DFT results

* α-Zn₂V₂O₇ (C2/c): DD-r2SCANH with spin-orbit coupling DD-r²SCANH E_g(min. direct) − E_g(fundamental) 0.13 eV
* orthorhombic Na₂ZnS₂ (Ibam): DD-r2SCANH with spin-orbit coupling DD-r²SCANH E_g(min. direct) − E_g(fundamental) 0.00 eV
* Na3AlAs2 (Ibam): DD-r2SCANH with spin-orbit coupling DD-r²SCANH E_g(min. direct) − E_g(fundamental) 0.07 eV
* tetragonal Sr₂InTaO₆ (I4/m): DD-r2SCANH with spin-orbit coupling DD-r²SCANH E_g(min. direct) − E_g(fundamental) 0.02 eV
* triclinic PtSi₃P₂ (P1): DD-r2SCANH with spin-orbit coupling DD-r²SCANH E_g(min. direct) − E_g(fundamental) 0.61 eV
* Zr2Se3S3 (Pm): DD-r2SCANH with spin-orbit coupling DD-r²SCANH E_g(min. direct) − E_g(fundamental) 0.26 eV
* β-BiTaO₄: DD-r2SCANH with spin-orbit coupling DD-r²SCANH E_g(min. direct) − E_g(fundamental) 0.02 eV
* Bi2SiO5 (Cmc21): DD-r2SCANH with spin-orbit coupling DD-r²SCANH E_g(min. direct) − E_g(fundamental) 0.07 eV
* monoclinic Zn₃Mo₂O₉ (P2₁/m): DD-r2SCANH with spin-orbit coupling DD-r²SCANH E_g(min. direct) − E_g(fundamental) 0.07 eV
* triclinic CaGe₂O₅: DD-r2SCANH with spin-orbit coupling DD-r²SCANH E_g(min. direct) − E_g(fundamental) 0.03 eV
* rhombohedral SmZnPO (R-3m): DD-r2SCANH (remark: 4f levels left out) DD-r²SCANH E_g(min. direct) − E_g(fundamental) 0.18 eV
* rhombohedral InAsTe₃ (R3m): DD-r2SCANH with spin-orbit coupling DD-r²SCANH E_g(min. direct) − E_g(fundamental) 0.31 eV